Computed values

Al₃As₇Ga₄ (space group R3), neutral antisite Ga on the As sublattice (next to 2 Al and 2 Ga), 56 atoms per supercell, pure elements as reference | PBEsol+D3 (remark: doubtful: it includes the strain energy of another functional's geometry) | E_form: 2.54 eV
ordered Cs₀.₅Rb₀.₅C (space group Pnma), neutral antisite Cs on the Rb sublattice, 32 atoms per supercell, pure elements as reference | r2SCAN | E_form: 0.10 eV
CaN₂Sn (space group R3̄m), neutral antisite Ca on the Sn sublattice, 28 atoms per supercell, pure elements as reference | r2SCAN | E_form: 1.12 eV
Ga6PAs5 (space group R3), neutral P-on-As antisite (site 1 of 3), 24-atom cell, from the pure elements | HSE06 (remark: doubtful: it includes the strain energy of another functional's geometry) | E_form: -0.03 eV
AsIrZr (space group Imm2), neutral antisite Zr on the As sublattice, 24 atoms per supercell, pure elements as reference | vdW-DF-cx (remark: doubtful: it includes the strain energy of another functional's geometry) | E_form: 0.62 eV
Fe₅Gd (space group P6/mmm), neutral vacant Fe site (8-fold site), 36-atom supercell, Fe-rich conditions | PET-OMat-S (machine-learned potential) | E_form: 1.90 eV
Au₂Cu₃InSn₆ (space group R3̄), neutral vacant Cu site (next to 1 Au, 1 In and 6 Sn), 24 atoms per supercell, pure elements as reference | r2SCAN+SOC (remark: doubtful: it includes the strain energy of another functional's geometry) | E_form: 0.11 eV
HfIrRhSc (space group F4̄3m), neutral antisite Ir on the Hf sublattice, 32 atoms per supercell, pure elements as reference | r2SCAN | E_form: 1.89 eV
AgTaO₃ (silver tantalate) (space group R3̄c), neutral vacant Ta site, 40 atoms per supercell, pure elements as reference | PBEsol | E_form: 12.72 eV
ordered Ba₀.₅Ca₀.₅AuSb (space group P3̄m1), neutral vacant Ca site, 24 atoms per supercell, pure elements as reference | r2SCAN | E_form: 3.48 eV
Ca₆InO₈ (space group Fm3̄m), neutral interstitial Ca, 30 atoms per supercell, pure elements as reference | HSE06 (remark: doubtful: it includes the strain energy of another functional's geometry) | E_form: -9.49 eV
HfPbS₄Tl₂ (space group C2/c), neutral antisite Hf on the Pb sublattice, 32 atoms per supercell, pure elements as reference | HSE06 (remark: doubtful: it includes the strain energy of another functional's geometry) | E_form: -0.49 eV